Calculated properties

Q: What does DFT-HSE06 give for N interstitial near the SiO2/Si3N4 interface (defect bonded to 1 N and 1 Si at q = +1 and to 1 N and 2 Si at q = -1, located in amorphous Si3N4 1.3 Å from interface 1) (remark: one site in one model)?
A: The net spin moment (charge state -1) is 0.00 μB, the length of the N atom's shortest bond, to N (charge state -1) is 1.505 Å and the intrinsic atomic orbital (IAO) charge of the N atom (charge state -1) is -0.83 e.

Q: What does DFT-HSE06 give for Ga at the Al site near the Al0.25Ga0.75N(0001) interface with Al2O3 on top (Al2O3/Al0.25Ga0.75N interface #2 (N-polar, (000-1)), 4.8 Å on the amorphous Al2O3 side, bonded to 5 O) (remark: one site in one model)?
A: The net spin moment (charge state 0) is 0.00 μB, the length of the Ga atom's shortest bond, to O (charge state 0) is 1.801 Å and the intrinsic atomic orbital (IAO) charge of the Ga atom (charge state 0) is 1.15 e.

Q: What does DFT-HSE06 give for oxygen interstitial close to the amorphous Hf0.5Zr0.5O2/amorphous SiO2 interface (depth 4.0 Å in a-Hf0.5Zr0.5O2 from interface 1, q = +2: 3 Hf and 1 O neighbours, q = -2: 1 Hf and 1 Si neighbours) (remark: one site in one model; its depth differs with its charge)?
A: The net spin moment (charge state -2) is 0.00 μB, the length of the O atom's shortest bond, to Si (charge state -2) is 1.579 Å and the intrinsic atomic orbital (IAO) charge of the O atom (charge state -2) is -0.87 e.

Q: What does DFT-HSE06 give for Si on C's site near the interface of nitrided SiO2 on the polar faces of 4H-SiC (0.7 Å into the 4H-SiC from interface 1, the Si face, (0001), of 4H-SiC against nitrided SiO2, at a site bonded to 4 Si) (remark: one site in one model; its rebonding leaves an atom further out short of a bond)?
A: The net spin moment (charge state +4) is 0.00 μB, the length of the Si atom's shortest bond, to N (charge state +4) is 1.705 Å and the intrinsic atomic orbital (IAO) charge of the Si atom (charge state +4) is 0.92 e.

Q: What does DFT-HSE06 give for an O vacancy with added H near the interface of SiO2 on Si0.75Ge0.25(001) strained to Si (1.8 Å into the amorphous SiO2 from interface 1) (remark: one site in one model)?
A: The net spin moment (charge state +1) is 0.00 μB, the length of the H atom's shortest bond, to Si (charge state +1) is 1.559 Å and the intrinsic atomic orbital (IAO) charge of the H atom (charge state +1) is -0.22 e.

Q: What does DFT-HSE06 give for an As vacancy with added NH near the interface of Al2O3 on cation-terminated In0.5Ga0.5As(001) (interface 1 (cation-terminated upper (001) face of In0.5Ga0.5As under Al2O3), 2.0 Å into In0.5Ga0.5As) (remark: one site in one model)?
A: The net spin moment (charge state -1) is 0.00 μB.

Task: estimate the DFT-HSE06 result for oxygen interstitial close to the amorphous HfO2/amorphous In3GaZn2O8 interface (5.4 Å from interface 2 in a-In3GaZn2O8, bonded to 2 O for q = +2 and to 2 In + 1 Zn for q = -2) (remark: one site in one model; the defect moves or rebonds away from this site; its depth differs with its charge).
Answer: net spin moment (charge state -1) 1 μB, length of the O atom's shortest bond, to Zn (charge state -1) 1.953 Å, intrinsic atomic orbital (IAO) charge of the O atom (charge state -1) -0.93 e and largest Hirshfeld spin of one atom, on O (charge state -1) 0.47 μB

Q: What does DFT-HSE06 give for oxygen interstitial close to the amorphous Al2O3/amorphous SiO2 interface (distance to interface 2 = 5.5 Å, in a-Al2O3, CN(O) = 1 at q = +2, CN(Al) = 2 at q = -2) (remark: one site in one model; the defect moves or rebonds away from this site; its depth differs with its charge)?
A: The net spin moment (charge state -2) is 0.00 μB, the length of the O atom's shortest bond, to Al (charge state -2) is 1.671 Å and the intrinsic atomic orbital (IAO) charge of the O atom (charge state -2) is -0.94 e.

Q: What does DFT-HSE06 give for a Ga vacancy near the interface of HfO2 on GaN(0001) (4.2 Å into the GaN from interface 2, the N face, (000-1), of GaN against HfO2, at a site bonded to 4 N) (remark: one site in one model; the defect moves or rebonds away from this site)?
A: The net spin moment (charge state +2) is 1 μB, the shortest distance across the vacancy, N-N (charge state +2) is 1.42 Å and the largest Hirshfeld spin of one atom, on N (charge state +2) is 0.58 μB.

Q: What does HSE06+D3(BJ) give for an O vacancy in the near-interface region of amorphous HfO2 on a single WS2 layer (distance to interface 2 = 6.1 Å, in a-HfO2, Hf coordination number 3) (remark: one site in one model)?
A: The net spin moment (charge state +1) is 1 μB, the shortest distance across the vacancy, Hf-Hf (charge state +1) is 3.47 Å and the largest Hirshfeld spin of one atom, on Hf (charge state +1) is 0.56 μB.

Q: What does RPBE-D3(0) on r²SCAN+rVV10 geometries give for one H atom on free-standing monolayer h-BN with a four-atom hole (one N and its three neighbours) whose 6 rim atoms each carry one H (at the transition state for passing through) (remark: changing places with one of the sheet's atoms may be far easier)?
A: The net spin moment is 1 μB.

Q: What does DFT-HSE06 give for Sb_Si close to the Si4O5N2–Si(001) interface (interface 2, depth 1.2 Å into a-Si4O5N2, CN(N) = 1, CN(O) = 3) (remark: one site in one model)?
A: The net spin moment (charge state 0) is 1 μB, the length of the Sb atom's shortest bond, to O (charge state 0) is 2.033 Å, the intrinsic atomic orbital (IAO) charge of the Sb atom (charge state 0) is 0.94 e and the largest Hirshfeld spin of one atom, on Sb (charge state 0) is 0.27 μB.